Calculated properties

CoNi5 (space group P4/mmm), +1.6% uniaxial strain along [110] / r2SCAN+rVV10 / density of states within about 0.2 eV of the Fermi energy 1.071 states/eV per atom / spin polarisation in the vicinity of the Fermi level -75.39 % / maximum spin magnetic moment on a single atom 1.988 Bohr magnetons
Fe4AsP (space group Imma) / PET-OMat-S (machine-learned potential) (remark: not the ground state; without LO-TO splitting) / highest-frequency Γ mode without LO–TO splitting 416 cm⁻¹
orthorhombic FrAgO2 (space group Cmcm) / PBEsol / K_0 29 GPa
trigonal CsSnO6I (space group P312) / HSE06 / heat of formation -1.02 eV atom⁻¹
rhombohedral CaBi2SnO6 (space group R3) / HSE06 / computed smallest direct gap 4.407 eV / G_H 29.29 GPa / Hill-averaged Young's modulus 75.55 GPa / elastic stiffness constant C11 139.4 GPa / elastic stiffness constant C12 81.27 GPa / elastic stiffness constant C13 16.03 GPa
tetragonal MgSc3Fe2 (space group P4/mmm) / optB88-vdW / density of states within about 0.4 eV of the Fermi energy 1.034 states/eV per atom
RbBeCl3 (space group Cmc21), +0.8% uniaxial strain along [001] / r²SCAN / strain energy E_s 0.188 meV/atom / uniaxial stress (+ tensile, − compressive) 0.278 GPa
trigonal NaPbTlBr6 (space group P312) / HSE06 / mean atomic volume 35.1 Å3/atom
tetragonal ZrScPd4Zn6 (space group I4mm) / HSE06 / heat of formation -0.56 eV atom⁻¹
orthorhombic CdMg3SeTe3 (space group Amm2) / PBEsol (remark: doubtful) / static k value 8.7
Mg2PtO4 (space group Cmmm) / HSE06 / computed E_gap 3.77 eV
hexagonal BiTeF (space group P63mc) / PBEsol / computed smallest direct gap 1.388 eV